Simulation summary

GaP/AlPSb (12.5% Sb) heterojunction, pseudomorphic on GaP(001) by HSE06 + spin-orbit coupling → conduction-band offset (AlP0.875Sb0.125 minus GaP) -0.651 eV, valence-band offset (GaP minus AlP0.875Sb0.125) -0.042 eV, calculated band gap Eg of GaP 2.218 eV, calculated band gap Eg of AlP0.875Sb0.125 1.525 eV
PbSnO3/La0.5Y0.5ScO3 heterojunction, pseudomorphic on La0.5Y0.5ScO3(001) by a dielectric-dependent hybrid + spin-orbit coupling (remark: this method failed a lab check: barrier for electrons) → conduction-band offset (La0.5Y0.5ScO3 minus PbSnO3) 2.752 eV
AlAs0.6875P0.125Sb0.1875/Al0.25Ga0.75As0.8125Sb0.1875 on GaAs(001) by HSE06 + spin-orbit coupling → conduction-band offset (Al0.25Ga0.75As0.8125Sb0.1875 minus AlAs0.6875P0.125Sb0.1875) 0.205 eV, valence-band offset (AlAs0.6875P0.125Sb0.1875 minus Al0.25Ga0.75As0.8125Sb0.1875) -0.382 eV, calculated band gap Eg of AlAs0.6875P0.125Sb0.1875 1.545 eV, calculated band gap Eg of Al0.25Ga0.75As0.8125Sb0.1875 1.369 eV
AlAs0.5P0.5/ZnS on GaP0.9375Sb0.0625(110) by HSE06 + spin-orbit coupling (remark: this method failed a lab check: barrier for electrons) → conduction-band offset (ZnS minus AlAs0.5P0.5) 0.269 eV
In0.3125Al0.25Ga0.4375As/In0.1875Ga0.8125As0.8125P0.1875 heterojunction, pseudomorphic on InP(001) by HSE06 + spin-orbit coupling → conduction-band offset (In0.1875Ga0.8125As0.8125P0.1875 minus In0.3125Al0.25Ga0.4375As) -0.128 eV, valence-band offset (In0.3125Al0.25Ga0.4375As minus In0.1875Ga0.8125As0.8125P0.1875) -0.144 eV, calculated band gap Eg of In0.3125Al0.25Ga0.4375As 1.014 eV, calculated band gap Eg of In0.1875Ga0.8125As0.8125P0.1875 0.743 eV
AlGaSb (50% Al)/Hg0.5Zn0.5Se0.3125Te0.6875 heterojunction, pseudomorphic on GaSb(110) by HSE06 + spin-orbit coupling (remark: this method failed a lab check: barrier for electrons) → conduction-band offset (Hg0.5Zn0.5Se0.3125Te0.6875 minus Al0.5Ga0.5Sb) -0.843 eV
ZnSTe (50% Te)/MgS heterojunction, pseudomorphic on GaAs(001) by HSE06 + spin-orbit coupling → conduction-band offset (MgS minus ZnS0.5Te0.5) 0.186 eV, valence-band offset (ZnS0.5Te0.5 minus MgS) 2.194 eV, calculated band gap Eg of ZnS0.5Te0.5 2.154 eV, calculated band gap Eg of MgS 4.534 eV
GaAsSb (81.25% Sb)/InP heterojunction, pseudomorphic on InP(001) by HSE06 + spin-orbit coupling → conduction-band offset (InP minus GaAs0.1875Sb0.8125) -0.355 eV, valence-band offset (GaAs0.1875Sb0.8125 minus InP) 1.109 eV, calculated band gap Eg of GaAs0.1875Sb0.8125 0.630 eV, calculated band gap Eg of InP 1.384 eV
AlAsSb (43.75% Sb)/InGaAs (62.5% In) heterojunction, pseudomorphic on InP(001) by HSE06 + spin-orbit coupling → conduction-band offset (In0.625Ga0.375As minus AlAs0.5625Sb0.4375) -0.911 eV, valence-band offset (AlAs0.5625Sb0.4375 minus In0.625Ga0.375As) -0.106 eV, calculated band gap Eg of AlAs0.5625Sb0.4375 1.553 eV, calculated band gap Eg of In0.625Ga0.375As 0.536 eV
CdS0.6875Se0.3125/ZnSe on Hg0.6875Zn0.3125S(001) by HSE06 + spin-orbit coupling → conduction-band offset (ZnSe minus CdS0.6875Se0.3125) 0.792 eV, valence-band offset (CdS0.6875Se0.3125 minus ZnSe) -0.314 eV, calculated band gap Eg of CdS0.6875Se0.3125 1.731 eV, calculated band gap Eg of ZnSe 2.209 eV
AlAsSb (87.5% Sb)/AlGaSb (93.75% Al) heterojunction, pseudomorphic on AlAs0.125Sb0.875(110) by HSE06 + spin-orbit coupling → conduction-band offset (Al0.9375Ga0.0625Sb minus AlAs0.125Sb0.875) 0.000 eV, valence-band offset (AlAs0.125Sb0.875 minus Al0.9375Ga0.0625Sb) -0.135 eV, calculated band gap Eg of AlAs0.125Sb0.875 1.518 eV, calculated band gap Eg of Al0.9375Ga0.0625Sb 1.383 eV
GaAs/GaAsSb (12.5% Sb) heterojunction, pseudomorphic on GaAs(110) by HSE06 + spin-orbit coupling → conduction-band offset (GaAs0.875Sb0.125 minus GaAs) -0.003 eV, valence-band offset (GaAs minus GaAs0.875Sb0.125) -0.228 eV, calculated band gap Eg of GaAs 1.304 eV, calculated band gap Eg of GaAs0.875Sb0.125 1.073 eV
PbHfO3/Ba0.5Pb0.5SnO3 heterojunction, pseudomorphic on PbHfO3(001) by a dielectric-dependent hybrid + spin-orbit coupling (remark: this method failed a lab check: barrier for electrons) → conduction-band offset (Ba0.5Pb0.5SnO3 minus PbHfO3) -1.336 eV
Al0.375Ga0.625Sb/GaSb on GaSb(001) by HSE06 + spin-orbit coupling → conduction-band offset (GaSb minus Al0.375Ga0.625Sb) -0.305 eV, valence-band offset (Al0.375Ga0.625Sb minus GaSb) -0.164 eV, calculated band gap Eg of Al0.375Ga0.625Sb 1.058 eV, calculated band gap Eg of GaSb 0.589 eV
Si0.59375Ge0.3125Sn0.09375/Ge heterojunction, pseudomorphic on Si0.25Ge0.75(110) by HSE06 + spin-orbit coupling → conduction-band offset (Ge minus Si0.59375Ge0.3125Sn0.09375) 0.189 eV, valence-band offset (Si0.59375Ge0.3125Sn0.09375 minus Ge) -0.404 eV, calculated band gap Eg of Si0.59375Ge0.3125Sn0.09375 0.861 eV, calculated band gap Eg of Ge 0.646 eV
Al0.25Ga0.75As/AlAs0.8125Sb0.1875 on GaAs(001) by HSE06 + spin-orbit coupling → conduction-band offset (AlAs0.8125Sb0.1875 minus Al0.25Ga0.75As) -0.127 eV, valence-band offset (Al0.25Ga0.75As minus AlAs0.8125Sb0.1875) 0.039 eV, calculated band gap Eg of Al0.25Ga0.75As 1.623 eV, calculated band gap Eg of AlAs0.8125Sb0.1875 1.535 eV